{"compound": "Ba5Ho8O21Zn4", "space_group": "I4/m, No. 87", "method": "r2SCAN", "NN Zn–O separation [Å]": 1.97, "NN Ho–O separation [Å]": 2.27, "NN Ba–O separation [Å]": 2.65}
{"compound": "Ag2HgGeS4", "space_group": "Pc", "method": "r2SCAN", "shear modulus of elasticity [GPa]": 15.0, "tensile modulus [GPa]": 41.4, "Poisson ratio (ν)": 0.38, "mass per unit volume [g/cm3]": 5.53, "bulk modulus of elasticity [GPa]": 56.5, "universal elastic anisotropy (AU)": 0.23, "lab value": "Ag2HgGeS4 (orthorhombic): density 5.629 g/cm³ (calculated from X-ray cell)"}
{"compound": "YUSi2O8", "space_group": "I-4m2", "method": "r²SCAN+U", "electron occupation of the 3p subshell per silicon atom": 0.8, "silicon 3p band centre (filled states only, valence band top at zero) [eV]": -4.62, "electron occupation of the 2p subshell per oxygen atom": 4.9, "oxygen 2p band centre (filled states only, valence band top at zero) [eV]": -3.00}
{"compound": "F12NaRh3Tl2", "space_group": "R-3m, No. 166", "method": "r2SCAN", "E_above_hull [meV per atom]": 29, "crystal binding energy relative to isolated atoms [eV atom⁻¹]": 3.77, "mass per unit volume [g/cm3]": 5.75, "spin-orbit-corrected formation energy per atom [eV atom⁻¹]": -1.972}
{"compound": "AlCoO3", "space_group": "R-3, No. 148", "method": "r²SCAN+U", "stiffness matrix element C15 [GPa]": 29.5}
{"compound": "Pd3CuTe", "space_group": "P21/m", "method": "r2SCAN", "electronic DOS at the Fermi energy [per eV per atom]": 0.44}
{"compound": "Ag2Al3Zn", "space_group": "P6_3/mmc, No. 194", "method": "r2SCAN", "unscreened intraband plasma energy [eV]": 6.38, "lowest principal unscreened plasma frequency [eV]": 5.34, "lowest volume plasmon energy Ep [eV]": 13.07, "localized surface plasmon resonance quality factor −ε1/ε2 at 633 nm": 1.0, "solar absorptance αs (opaque) [%]": 20, "luminous transmittance of a 10 nm thick film [%]": 14}
{"compound": "SiP2Se6", "space_group": "R3", "method": "r²SCAN+rVV10", "basal-plane hole effective mass [m_e]": 1.3, "mh* along c [m_e]": 8.8}
{"compound": "BaCu2F7", "space_group": "C2/c, No. 15", "method": "r2SCAN", "Ba 5d projected DOS at the Fermi level (states/eV per Ba atom)": 0.004, "Cu 3d projected DOS at the Fermi level (states/eV per Cu atom)": 0.43, "F 2p projected DOS at the Fermi level (states/eV per F atom)": 0.056}
{"compound": "CNbTi3", "space_group": "C2/m, No. 12", "method": "r2SCAN", "stiffness matrix element C44 [GPa]": 54.6, "stiffness matrix element C55 [GPa]": 68.7, "stiffness matrix element C66 [GPa]": 60.2, "stiffness matrix element C15 [GPa]": -18.4, "stiffness matrix element C25 [GPa]": -4.8, "stiffness matrix element C35 [GPa]": 16.5}
{"compound": "RhSiU", "space_group": "Pnma, No. 62", "method": "r2SCAN", "U 6d projected DOS at the Fermi level (states/eV per U atom)": 0.27, "U 5f projected DOS at the Fermi level (states/eV per U atom)": 1.89, "Rh 4d projected DOS at the Fermi level (states/eV per Rh atom)": 0.32, "Si 3p projected DOS at the Fermi level (states/eV per Si atom)": 0.23}
{"compound": "AuPt2Zn6", "space_group": "C2/m, No. 12", "method": "r2SCAN", "remark": "metallic, and in good metals electrons carry most of the heat", "K/G": 3.29, "longitudinal speed of sound [km s⁻¹]": 4.02, "transverse elastic wave velocity vt [km s⁻¹]": 1.87, "Debye velocity [km s⁻¹]": 2.10, "Debye temperature [K]": 257, "κL,min [W m⁻¹ K⁻¹]": 0.73}